First-principles data

Formula	System	Method	Remark	Result
amorphous ternary oxide containing indium and gallium in a mole ratio of 3 to 1	O atom (neighbours Ga at 1.85 Å (which has 4 O), In at 2.14 Å (5 O), In at 2.18 Å (5 O); 2.61 Å from the defect) at an O vacancy (charge 0; the missing O was bonded to 3 In and 1 Ga; nearest metals In at 1.5 Å, In at 2.4 Å, Ga at 2.5 Å, In at 2.6 Å and In at 2.8 Å), 1 eV broadening, energies calibrated against the measured ZnO peak	r²SCAN with half a core hole	such values missed their lab check; a learned potential made the glass; it may ionize in a larger cell; includes a lasting rearrangement of the glass	O K-edge XANES peak energy (peak 5 of 6) 540.9 eV; O K-edge XANES peak energy (peak 6 of 6) 546.8 eV
amorphous ternary oxide containing gallium and zinc in a mole ratio of 5 to 1	O atom (neighbours Ga at 1.75 Å (which has 4 O), Ga at 1.78 Å (4 O)), defect-free quenched configuration #5, spectral broadening 1 eV, measured ZnO peak used as the energy calibration standard	r²SCAN with half a core hole	such values missed their lab check; a learned potential made the glass	O K-edge XANES peak energy (peak 5 of 5) 547.0 eV
amorphous In-Ga-Zn oxide (In:Ga:Zn = 3:2:1)	O atom (neighbours Ga at 1.82 Å (which has 4 O), In at 2.13 Å (6 O), In at 2.19 Å (6 O); 3.36 Å from the defect) at an O vacancy (charge +2; the missing O was bonded to 1 In and 2 Ga; nearest metals In at 2.3 Å, Ga at 2.3 Å, Ga at 2.4 Å, In at 2.9 Å and In at 3.4 Å), 1 eV broadening, energy scale calibrated to ZnO's measured peak	LAK with a full core hole on r²SCAN geometries	such values missed their lab check; a learned potential made the glass; includes a lasting rearrangement of the glass	O K-edge XANES peak energy (peak 5 of 5) 544.4 eV
amorphous ternary oxide containing indium and zinc in a mole ratio of 1 to 5	O atom (of a hydroxyl; neighbours Zn at 1.99 Å (which has 4 O), Zn at 2.04 Å (4 O), Zn at 2.10 Å (5 O); H at 0.966 Å; 0.97 Å from the defect) at interstitial H (charge +1; as a hydroxyl; nearest metals Zn at 2.3 Å, Zn at 2.4 Å, Zn at 2.4 Å, Zn at 2.5 Å and Zn at 2.9 Å), 1 eV broadening, energies calibrated against the measured ZnO peak	r²SCAN with half a core hole	such values missed their lab check; a learned potential made the glass; includes a lasting rearrangement of the glass	O K-edge XANES peak energy (peak 5 of 5) 546.8 eV
amorphous ternary oxide containing gallium and zinc in a mole ratio of 1 to 2	O atom (neighbours Ga at 1.77 Å (which has 3 O), Zn at 1.98 Å (4 O), Zn at 2.04 Å (4 O); 3.35 Å from the defect) at an O vacancy (charge +2; the missing O was bonded to 1 Ga and 2 Zn; nearest metals Zn at 1.7 Å, Ga at 2.6 Å, Zn at 3.1 Å, Zn at 3.2 Å and Ga at 3.3 Å), 1 eV broadening, energies calibrated against the measured ZnO peak	LAK with a full core hole on r²SCAN geometries	such values missed their lab check; a learned potential made the glass	O K-edge XANES peak energy (peak 5 of 5) 545.3 eV